Calculated properties

## GaBP2 in P-4m2, no. 115
WC results
remark: without LO-TO splitting
highest-frequency Γ mode without LO–TO splitting: 670 cm^-1

## PbHgCa2 in Fm-3m, no. 225, on the lattice of Ca2HgGe
HSE06 results
remark: without LO-TO splitting
highest-frequency Γ mode without LO–TO splitting: 195 cm^-1

## Os3Al in Fm-3m
PBEsol results
remark: without LO-TO splitting
highest-frequency Γ mode without LO–TO splitting: 305 cm^-1

## FeWV4 in Cmmm, no. 65
PET-OMat-S (machine-learned potential) results
remark: without LO-TO splitting
highest-frequency Γ mode without LO–TO splitting: 325 cm^-1

## WYN3 in Pm, no. 6
PBEsol results
remark: without LO-TO splitting
highest-frequency Γ mode without LO–TO splitting: 916 cm^-1

## MnRe3Ga4Si4 in I4mm, +3% uniaxial strain along [110], other dimensions held
PBEsol results
remark: without LO-TO splitting
highest-frequency Γ mode without LO–TO splitting: 432 cm^-1

## ZrIrCu in Cmcm, at 20 GPa
SevenNet-0 (machine-learned potential) results
remark: without LO-TO splitting
highest-frequency Γ mode without LO–TO splitting: 259 cm^-1

## W2ZrTiSi2 in I4mm, no. 107
r2SCAN results
remark: without LO-TO splitting
highest-frequency Γ mode without LO–TO splitting: 394 cm^-1

## AuTi3 in P4/mmm, no. 123, +2% biaxial strain in the (001) plane, other dimensions held
HSE12s results
remark: without LO-TO splitting
highest-frequency Γ mode without LO–TO splitting: 253 cm^-1

## Pb2SeTe in R-3m, no. 166, +3% biaxial strain in the (0001) plane
GFN1-xTB (tight binding) results
remark: without LO-TO splitting
highest-frequency Γ mode without LO–TO splitting: 178 cm^-1

## CoIrMnGe in F-43m, no. 216, at 9 GPa
PBEsol results
remark: without LO-TO splitting
highest-frequency Γ mode without LO–TO splitting: 269 cm^-1

## Sc3C2 in P-3m1, no. 164, at 15 GPa
rev-vdW-DF2 results
remark: without LO-TO splitting
highest-frequency Γ mode without LO–TO splitting: 586 cm^-1

## RaBaSe2 in R-3m, on the lattice of RaSrSe2
SOGGA results
remark: without LO-TO splitting
highest-frequency Γ mode without LO–TO splitting: 144 cm^-1

## Sn2CaK2S4 in C2/m, no. 12, +3.6% biaxial strain in the (100) plane
r2SCAN results
remark: without LO-TO splitting
highest-frequency Γ mode without LO–TO splitting: 316 cm^-1

## Mg3BeS4 in I-42m, no. 121
PET-OMAD-S (machine-learned potential) results
remark: without LO-TO splitting
highest-frequency Γ mode without LO–TO splitting: 495 cm^-1

## rock-salt YN in Fm-3m, +1.5% biaxial strain in the (001) plane
vdW-DF results
remark: without LO-TO splitting
highest-frequency Γ mode without LO–TO splitting: 223 cm^-1